formula & space group & system & functional & remark & formation enthalpy [eV/atom] \\
\hline
Cs2KRbTe4Se2 & Cm & - & SCAN & doubtful: it includes the strain energy of another functional's geometry & -0.8 \\
Rh12TiAl3 & Fmm2 & - & DFT (PBEsol) & - & -0.5 \\
Nb$_{4}$Sn$_{3}$ & No. 139 & - & mBEEF & doubtful: it includes the strain energy of another functional's geometry & -0.2 \\
PdNi$_{4}$ & No. 139 & - & PET-OMat-S (machine-learned potential) & - & 0.0 \\
Ti$_{2}$PS$_{2}$ & No. 166 & 2D sheet, layer number N = 1 & rVV10 & - & -1.2 \\
TiRuO$_{4}$ & No. 14 & - & MACE-MPA-0 (machine-learned potential) & - & -2.1 \\
Sr$_{3}$LiAu$_{2}$Sn$_{3}$ & No. 155 & - & DFT (PBEsol) & - & -0.7 \\
La$_{2}$Cu$_{2}$Al$_{3}$Ga$_{3}$ & No. 5 & - & SG4 & - & -0.6 \\
BaAuIn$_{2}$Ge & No. 107 & - & DFT (PBEsol) & - & -0.6 \\
Ag$_{6}$Al & No. 148 & - & MACE-MPA-0 (machine-learned potential) & - & 0.0 \\
BaAgGaGe$_{2}$ & No. 119 & - & TM & doubtful: it includes the strain energy of another functional's geometry & -0.4 \\
V$_{5}$GaAl$_{2}$ & No. 139 & - & WC & doubtful: it includes the strain energy of another functional's geometry & -0.2 \\
Zr5Te6 & P-3m1 & - & PET-OMat-S (machine-learned potential) & - & -0.9 \\
Y$_{2}$CoAl$_{4}$Ge$_{2}$ & No. 139 & - & vdW-DF-C09 & doubtful: it includes the strain energy of another functional's geometry & -0.7 \\
V$_{4}$W$_{4}$Sn & No. 44 & - & DFT (PBEsol) & - & 0.0 \\
Ga4PBi2Sb & P-42m & - & HSE06 hybrid DFT & doubtful: it includes the strain energy of another functional's geometry & -0.1 \\
KOsOCl$_{4}$ & No. 12 & 2D sheet, layer number N = 1 & vdW-DF2 & doubtful: it includes the strain energy of another functional's geometry & -1.3 \\
TaWMo$_{3}$S$_{10}$ & No. 8 & - & r2SCAN meta-GGA & doubtful: it includes the strain energy of another functional's geometry & -1.0 \\
Y3PtPd2Sn3 & P-62m & - & HSE06 hybrid DFT & doubtful: it includes the strain energy of another functional's geometry & -1.2 \\
Zr$_{4}$BTe$_{4}$ & No. 12 & - & HSE06 hybrid DFT & doubtful: it includes the strain energy of another functional's geometry & -1.1 \\
Al2BiSbO8 & Cmmm & - & MACE-MPA-0 (machine-learned potential) & - & -2.0 \\
Y2RuNi & Fm-3m & - & SevenNet-0 (machine-learned potential) & - & -0.4 \\
La$_{2}$YIn$_{3}$Se$_{4}$S$_{2}$ & No. 2 & - & HSE06 hybrid DFT & - & -1.5 \\
Y$_{3}$AuZn$_{2}$Ga$_{3}$ & No. 189 & - & MACE-MPA-0 (machine-learned potential) & - & -0.6 \\
Mg$_{2}$HfPt$_{3}$ & No. 164 & - & DFT (PBEsol) & - & -0.9 \\
Na$_{4}$InBr$_{5}$ & No. 87 & - & TM & doubtful: it includes the strain energy of another functional's geometry & -1.5 \\
BaSr$_{3}$Au$_{4}$Sn$_{2}$ & No. 5 & - & DFT (PBEsol) & - & -0.7 \\
TiW$_{4}$ & No. 87 & - & mBEEF & doubtful: it includes the strain energy of another functional's geometry & -0.1 \\
Lu2O2Se & P63/mmc & - & DFT (PBEsol) & - & -3.1 \\
Au$_{3}$Cu$_{2}$Zn$_{3}$ & No. 189 & - & r2SCAN meta-GGA & - & -0.1 \\
RhPt2B & Pmmn & - & r2SCAN+SOC & doubtful: it includes the strain energy of another functional's geometry & -0.2 \\
LaY2Fe9 & R-3m & - & r2SCAN meta-GGA & - & 0.1 \\